| formula | system | functional | remark | most stable defect charge state with the Fermi energy at the amorphous In₃GaZn₂O₈ valence-band edge [e] | stable charge state at the CBM of amorphous In₃GaZn₂O₈ [e] |
|---|---|---|---|---|---|
| Ga on Hf's site near the interface of amorphous HfO2 on amorphous In3GaZn2O8 | 0.7 Å into the amorphous HfO2 from interface 2, at a site bonded to 8 O | TASK | one site in one model; shallow levels aren't counted | 0.00 | -1 |
| O_i near the a-Al₂O₃/a-In₃GaZn₂O₈ interface | 3.6 Å into the amorphous Al2O3 from interface 1, bonded to 1 Al + 1 In + 1 O at charge +1, bonded to 3 Al at charge -2 | HSE06 | one site in one model; shallow levels aren't counted; its depth differs with its charge | 1 | -2 |